Calculated properties

crystal	space group	case	functional	result
NiAuPb₂	P3̄m1	-3.6% biaxial strain in (101̄0), no Poisson relaxation	DFT-r2SCAN	mean distance to the nearest neighbour 2.629 Å; shortest distance from Pb to its first shell of neighbours 2.700 Å; longest distance from Pb to its first shell of neighbours 2.884 Å
V6C3N	R3	on the lattice of Ta6C3N	DFT-r2SCAN	mean distance to the nearest neighbour 2.142 Å; mean distance from the V site to its 4 nearest neighbours 2.179 Å